- Mg2CdZnS4 in P-4m2: HSE06 calculated lowest direct bandgap 3.410 eV, mh* (harmonic average over directions) 0.581 m₀
- Hg2Mg2Se3Te in P-4m2: MS1 mh* (harmonic average over directions) 0.198 m₀
- NaLi3Se2 in P-4m2: PBEsol average electron effective mass 0.27 m₀
- rock-salt SrO: r2SCAN+rVV10 highest phonon frequency at q = 0 for the cell used in the calculation 320.6 cm-1
- PtAsO2F6 in Cmmm: HSE06+D3(BJ) (remark: doubtful) calculated energy gap 1.11 eV
- NbFeCoSi in F-43m: PBEsol total magnetic moment per atom 0.49 Bohr magnetons per atom
- Ga3AlPSb3 in Cm, biaxial ε∥ = -1%, (010) plane: PBEsol lowest zone-center optical phonon frequency (negative if imaginary) 43.95 cm-1
- Ba2AgP in R3m: WC heat of formation -0.66 eV/atom
- Ba2GeSiN4 in I-4: r²SCAN mh* (harmonic average over directions) 1.030 m₀
- Cu2GaAlSe4 in I-4: PBEsol volume 21.4 Å³ per atom
- Rh2PdAl in I4/mmm: PET-MAD-S 1.6 (machine-learned potential) second-order elastic constant C44 115.9 GPa, Poisson's ratio (Hill) 0.355, polycrystalline longitudinal elastic wave velocity vl 5.358 km s⁻¹, polycrystalline shear wave velocity 2.543 km s⁻¹, Debye temperature ΘD from the average sound velocity 353.7 K
- Ba3OS2 in P-3m1, +2.4% strain along [1-100], no Poisson relaxation: HSE06 calculated lowest direct bandgap 3.251 eV, strain energy 3.364 meV per atom, tension-positive uniaxial stress 1.517 GPa
- Co5Ir in C2/m: HSE06 (remark: doubtful) heat of formation -0.20 eV/atom
- Zr6Cr3IrPt2 in Cmmm: MS1 (remark: doubtful: it includes the strain energy of another functional's geometry) heat of formation -0.45 eV/atom
- Li2LaAlO4 in I-42m: optB88-vdW heat of formation -3.05 eV/atom
- TaNb6Ag in Pm-3: HSE06 (remark: doubtful: the average over energy may be far from the value at the Fermi level itself, and can even change the other way) DOS near EF (about ±0.2 eV) 1.164 states/eV per atom